Simulation summary

[DFT-r2SCAN] V3AuC2 (P63/mmc, no. 194): colour CIELAB (L*) = 80, colour CIELAB (a*) = 4, colour CIELAB (b*) = 6, colour CIELAB (C*) = 7
[DFT-r2SCAN] ZrPd6Cu5 (Cmmm, no. 65): colour CIELAB (L*) = 81, colour CIELAB (a*) = 1, colour CIELAB (b*) = -3, colour CIELAB (C*) = 3
[DFT-r2SCAN] BaPd2GaSn (P4/nmm, no. 129): colour CIELAB (L*) = 86, colour CIELAB (a*) = -5, colour CIELAB (b*) = 19, colour CIELAB (C*) = 20
[DFT-r2SCAN] WNi2Rh2 (C2/m): colour CIELAB (L*) = 83, colour CIELAB (a*) = 1, colour CIELAB (b*) = -1, colour CIELAB (C*) = 2
[DFT-r2SCAN] ScIrPtZn (F-43m, no. 216): colour CIELAB (L*) = 79, colour CIELAB (a*) = 3, colour CIELAB (b*) = 9, colour CIELAB (C*) = 10
[DFT-r2SCAN] Mg4NiIn (Immm, no. 71): colour CIELAB (L*) = 89, colour CIELAB (a*) = 0.00, colour CIELAB (b*) = 0.00, colour CIELAB (C*) = 0.00
[DFT-r2SCAN] La2PdAl (P4/mmm, no. 123): colour CIELAB (L*) = 81, colour CIELAB (a*) = 2, colour CIELAB (b*) = 5, colour CIELAB (C*) = 5
[r2SCAN+rVV10] La3GaI3 (I4132, no. 214): colour CIELAB (L*) = 58, colour CIELAB (a*) = 2, colour CIELAB (b*) = 4, colour CIELAB (C*) = 4
[r2SCAN+rVV10] LaRhSb (I41md, no. 109): colour CIELAB (L*) = 74, colour CIELAB (a*) = 5, colour CIELAB (b*) = 8, colour CIELAB (C*) = 10
[DFT-r2SCAN] Ta2Zn3Al (P63/mmc): colour CIELAB (L*) = 76, colour CIELAB (a*) = -2, colour CIELAB (b*) = 0.00, colour CIELAB (C*) = 2
[r2SCAN+rVV10] BaPd2Bi2 (I4/mmm, no. 139): colour CIELAB (L*) = 77, colour CIELAB (a*) = -7, colour CIELAB (b*) = 10, colour CIELAB (C*) = 12
[DFT-r2SCAN] La4RuIr (C2/c): colour CIELAB (L*) = 75, colour CIELAB (a*) = 1, colour CIELAB (b*) = 2, colour CIELAB (C*) = 2
[DFT-r2SCAN] Mg3TiIr4 (P4/mmm, no. 123): colour CIELAB (L*) = 80, colour CIELAB (a*) = -4, colour CIELAB (b*) = 3, colour CIELAB (C*) = 5
[DFT-r2SCAN] Ba2Au2Sn3 (Cmcm, no. 63): colour CIELAB (L*) = 78, colour CIELAB (a*) = -4, colour CIELAB (b*) = 4, colour CIELAB (C*) = 6
[DFT-r2SCAN] YPd9Ag2 (P4/mmm, no. 123): colour CIELAB (L*) = 80, colour CIELAB (a*) = 4, colour CIELAB (b*) = 3, colour CIELAB (C*) = 5
[DFT-r2SCAN] Sr3Zn4Ge2 (C2/m, no. 12): colour CIELAB (L*) = 74, colour CIELAB (a*) = 3, colour CIELAB (b*) = 7, colour CIELAB (C*) = 8
[r2SCAN+rVV10] Eu5Cd2Sb5F (Cmcm, no. 63): colour CIELAB (L*) = 66, colour CIELAB (a*) = 0.00, colour CIELAB (b*) = -7, colour CIELAB (C*) = 7
[r2SCAN+rVV10] ordered Ba0.5Sr0.5Cu (P63mc, no. 186): colour CIELAB (L*) = 82, colour CIELAB (a*) = 4, colour CIELAB (b*) = 16, colour CIELAB (C*) = 16
[DFT-r2SCAN] Y2Pd4InSn (P-3m1): colour CIELAB (L*) = 69, colour CIELAB (a*) = 18, colour CIELAB (b*) = 6, colour CIELAB (C*) = 19
[DFT-r2SCAN] Sr3Pd2Zn3 (Cmcm, no. 63): colour CIELAB (L*) = 83, colour CIELAB (a*) = -4, colour CIELAB (b*) = 4, colour CIELAB (C*) = 6
[DFT-r2SCAN] La5Ru2Bi (I4/mcm, no. 140): colour CIELAB (L*) = 76, colour CIELAB (a*) = -1, colour CIELAB (b*) = 3, colour CIELAB (C*) = 3
[DFT-r2SCAN] BaMgGaAl2 (Imm2): colour CIELAB (L*) = 79, colour CIELAB (a*) = 1, colour CIELAB (b*) = -3, colour CIELAB (C*) = 3
[DFT-r2SCAN] TiNb2Zn6 (P6/mmm): colour CIELAB (L*) = 78, colour CIELAB (a*) = -3, colour CIELAB (b*) = 7, colour CIELAB (C*) = 7
[DFT-r2SCAN] SrPd3Al5 (Cmcm): colour CIELAB (L*) = 81, colour CIELAB (a*) = 6, colour CIELAB (b*) = 18, colour CIELAB (C*) = 19